Calculated properties

[r2SCAN] YbPdPb (space group P-62m, no. 189): PDOS(EF) of ytterbium 5d orbitals per eV per atom of Yb = 0.44, PDOS(EF) of ytterbium 4f orbitals per eV per atom of Yb = 1.66, PDOS(EF) of palladium 4d orbitals per eV per atom of Pd = 0.17, PDOS(EF) of lead 6s orbitals per eV per atom of Pb = 0.027, PDOS(EF) of lead 6p orbitals per eV per atom of Pb = 0.60
[r2SCAN] CaY2SnO6 (space group R-3, no. 148): mean Bader charge on calcium atoms = 1.57 e, mean Bader charge on yttrium atoms = 2.21 e, mean Bader charge on tin atoms = 2.54 e, mean Bader charge on oxygen atoms = -1.42 e
[r2SCAN] La2RhZn (space group P2/m, no. 10): mean Bader charge on lanthanum atoms = 1.22 e, mean Bader charge on rhodium atoms = -1.50 e, mean Bader charge on zinc atoms = -0.95 e
[r2SCAN] Yb2Ga (space group Pnma, no. 62): incompressibility = 37 GPa